[GGA-PBEsol] Mo(110) (clean), band of the Pt-C stretch of CH3 bonded to Pt (mixed with the Pt-C stretch of CH3 bonded to two Mo and Pt; one mode per cell) at the reacting site after the step Pt(MeCp)Me3 → Pt(MeCp)Me2* + Me*, 1.1 nm² surface cell (remark: such values missed their lab check in r2SCAN+rVV10; other bonds also changed, which the equation doesn't show; the product may have lower forms): harmonic frequency = 487 cm⁻¹
[GGA-PBEsol] hydroxylated m-HfO2(-111) with 2.3 terminal and 2.3 bridging OH groups per nm², band of the skeletal bend at S bonded to C and three O (the lower in wavenumber of 2 such; 2 modes per cell) at the reacting site after the step OH* + MeSO3H → O3SMe* + H2O, 1.3 nm² surface cell (remark: such values missed their lab check in r2SCAN+rVV10; the product may have lower forms): intensity-weighted ⟨ν̃_harm⟩ = 370 cm⁻¹
[GGA-PBEsol] bare Ir(111), band of the bend of CH bonded to two C and Pt (mixed with the bend of CH bonded to two C and Ir; the 4th highest in wavenumber of 4 such; one mode per cell) at the reacting site after the step Pt(MeCp)Me3 → Pt(MeCp)Me2* + Me*, 1.0 nm² cell (remark: such values missed their lab check in r2SCAN+rVV10; other bonds also changed, which the equation doesn't show; the product may have lower forms): harmonic frequency = 838 cm⁻¹
[r²SCAN] Si2N2O [Cmc21], P on Si's site next to P on Si's site, charge -2, C1 symmetry, local vibrational mode: the highest of 2, mainly a stretch of N-P (remark: its lab check passed, but had no case like this): harmonic vibrational frequency = 1329 cm⁻¹, harmonic frequency ω with nitrogen-15 substituted for one nitrogen-14 atom at a distance of 1.53 Å from the defect's phosphorus = 1297 cm⁻¹
[GGA-PBEsol] hydroxylated α-Al2O3(0001) with a bridging OH density of 15.3 nm⁻², band of the Al-O stretch of OH bonded to two Al (mixed with the antisymmetric Si-C stretch of CH3 bonded to Si; 2 modes per cell) at the reacting site before the step O-H* + O-SiMe2(NMe2)* → (O)2SiMe2* + HNMe2 (earlier: SiMe2(NMe2)2 binds at O-H and loses NMe2 as HNMe2), 1.4 nm² surface cell (remark: such values missed their lab check in r2SCAN+rVV10): intensity-weighted ⟨ν̃_harm⟩ = 642 cm⁻¹
[HSE06 at r²SCAN's lattice] GaN, P_N-Ge_Ga complex, charge +1, Cs symmetry, local vibrational mode: the highest of 3, mainly a stretch of Ge-P, in a phonon gap (remark: its lab check passed, but had no case like this): harmonic vibrational frequency = 503 cm⁻¹
[r²SCAN+rVV10] (101) surface of α-cristobalite SiO2 with 4.9 Q³ silanols/nm², loss peak (mostly the O-H stretch of weakly hydrogen-bonded OH bonded to Si) in the infrared difference spectrum (after less before, reacting groups only, field normal to the surface, 20 cm-1 line width) of the step O-SiH3* + H2O → O-SiH2(OH)* + H2 (earlier: SiH3(NiPr2) binds at O-H and loses NiPr2 as HNiPr2), 1.6 nm² surface cell (remark: such values missed their lab check in r2SCAN+rVV10; the product may have lower forms): harmonic frequency = 3764 cm⁻¹
[PBEsol at r²SCAN's lattice] MgO [Fm-3m], interstitial O, charge +1, C2h symmetry, local vibrational mode: the only one, mainly a stretch of O-O (remark: its lab check passed, but had no case like this): harmonic vibrational frequency = 1089 cm⁻¹
[RPBE at r²SCAN's lattice] wurtzite BeO [No. 186], H_i-Li_Be complex, charge 0, Cs symmetry, local vibrational mode: the only one, mainly a stretch of O-H (remark: rough, as the stretch pulls hard on its neighbours): harmonic vibrational frequency = 3518 cm⁻¹
[rev-vdW-DF2] Ru(0001) surface with a (2×2) overlayer of O in hcp hollows at 0.25 ML coverage, band of the bend of CH bonded to two C and Ru (the 3rd highest in wavenumber of 7 such; 2 modes per cell) at the reacting site after the step RuCp2 → Ru(C5H5)* + C5H5*, 1.0 nm² surface cell (remark: such values missed their lab check in r2SCAN+rVV10; another conformer than in r2SCAN+rVV10; the product may have lower forms): intensity-weighted ⟨ν̃_harm⟩ = 1219 cm⁻¹
[GGA-PBEsol] clean Si(111)-2×2 with adatoms, band of the Si-H stretch of SiH bonded to three Si (one mode per cell) at the reacting site after the step AsH3(g) → AsH2* + H* (at an adatom and the nearest rest atom (bare Si and bare Si)), 1.5 nm² cell (remark: the product may have lower forms): harmonic frequency = 2091 cm⁻¹
[r²SCAN] zinc-blende GaP [F-43m], Si on Ga's site next to interstitial H, charge 0, C3v symmetry, local vibrational mode: the 3rd highest of 4, 2-fold degenerate: harmonic vibrational frequency = 478 cm⁻¹, harmonic wavenumber for a supercell of 64 lattice sites with single-k-point sampling = 471 cm⁻¹, harmonic frequency with the defect's ²⁸Si replaced by ³⁰Si = 469 cm⁻¹